A (1 1 2)-oriented surface of FeSm2BaS5 (space group I4/mcm) was studied in RPBE (remark: on (112), C next to Fe, O to Fe and Sm), where its activation barrier E$_a$ for dissociating gaseous CO$_2$ on the surface, calculated with the RPBE functional equals 1.181 eV, its transition-state energy E$_{TS}$ for dissociative adsorption of CO$_2$ with the RPBE functional equals 1.18 eV and its RPBE energy of CO$_2$ fragments coadsorbed on neighboring sites equals 0.83 eV.
The (110) facet of zinc-blende BiIn was studied in RPBE (remark: on (110), C next to In, O to Bi and In), where its activation barrier E$_a$ for dissociating gaseous CO$_2$ on the surface, calculated with the RPBE functional equals 2.082 eV and its transition-state energy E$_{TS}$ for dissociative adsorption of CO$_2$ with the RPBE functional equals 2.08 eV.
Within RPBE, the (010) surface of ZrZn2Ge2 (space group Cmcm) (remark: on (010), next to Zn) is found to have an activation barrier E$_a$ for dissociating gaseous CO$_2$ on the surface, calculated with the RPBE functional of 1.241 eV, a transition-state energy E$_{TS}$ for dissociative adsorption of CO$_2$ with the RPBE functional of 1.24 eV and a RPBE energy of CO$_2$ fragments coadsorbed on neighboring sites of 0.95 eV.
Within RPBE, the (100) facet of ErAsSe (space group Pnma) (remark: on (100), C nearest to Er, O to Er and Se) is found to have an activation barrier E$_a$ for dissociating gaseous CO$_2$ on the surface, calculated with the RPBE functional of 3.614 eV and a transition-state energy E$_{TS}$ for dissociative adsorption of CO$_2$ with the RPBE functional of 3.61 eV.
Within RPBE, the (100) facet of In$_3$AgSb$_2$Te$_2$ (space group P$\bar{4}$m2) (remark: on the In2SbTe side of (100), C next to In, O to In and Sb) is found to have an activation barrier E$_a$ for dissociating gaseous CO$_2$ on the surface, calculated with the RPBE functional of 2.139 eV and a transition-state energy E$_{TS}$ for dissociative adsorption of CO$_2$ with the RPBE functional of 2.13 eV.
Within RPBE, the (103) surface of CuHgTe2 (space group I-42d) (remark: on (103), C next to Cu, O to Te) is found to have an activation barrier E$_a$ for dissociating gaseous CO$_2$ on the surface, calculated with the RPBE functional of 2.708 eV and a transition-state energy E$_{TS}$ for dissociative adsorption of CO$_2$ with the RPBE functional of 2.71 eV.
The (111) facet of Ba$_3$Ge$_5$ (space group Cmcm) was studied in RPBE (remark: on (111), with the saddle 0.23 eV below the gas), where its activation barrier E$_a$ for dissociating gaseous CO$_2$ on the surface, calculated with the RPBE functional equals 0.00 eV.
The (101) surface of Y2GaAs (space group Cmcm) was studied in RPBE (remark: on (101)), where its activation barrier E$_a$ for dissociating gaseous CO$_2$ on the surface, calculated with the RPBE functional equals 0.00 eV.
The (111) facet of GaFeLi$_2$O$_4$ (space group P2/m) was studied in RPBE (remark: on (111), C next to Ga, O to Fe), where its activation barrier E$_a$ for dissociating gaseous CO$_2$ on the surface, calculated with the RPBE functional equals 2.796 eV and its transition-state energy E$_{TS}$ for dissociative adsorption of CO$_2$ with the RPBE functional equals 2.80 eV.
Within RPBE, the (10$\bar{2}$) facet of In$_3$Rh$_7$ (space group P2$_1$/m) (remark: on (10−2), next to Rh) is found to have an activation barrier E$_a$ for dissociating gaseous CO$_2$ on the surface, calculated with the RPBE functional of 1.152 eV and a transition-state energy E$_{TS}$ for dissociative adsorption of CO$_2$ with the RPBE functional of 1.15 eV.
Within RPBE, the (100) surface of Pd4Cu3Ge (space group I4/mmm) (remark: on (100), nearest to Cu and Pd) is found to have an activation barrier E$_a$ for dissociating gaseous CO$_2$ on the surface, calculated with the RPBE functional of 1.82 eV, a transition-state energy E$_{TS}$ for dissociative adsorption of CO$_2$ with the RPBE functional of 1.82 eV and a RPBE energy of CO$_2$ fragments coadsorbed on neighboring sites of 1.14 eV.
Within RPBE, the (10$\bar{1}$1) facet of Mo$_3$Se$_3$Br (space group R$\bar{3}$) (remark: on (10−11), next to Mo) is found to have an activation barrier E$_a$ for dissociating gaseous CO$_2$ on the surface, calculated with the RPBE functional of 2.404 eV, a transition-state energy E$_{TS}$ for dissociative adsorption of CO$_2$ with the RPBE functional of 2.40 eV and a RPBE energy of CO$_2$ fragments coadsorbed on neighboring sites of 1.58 eV.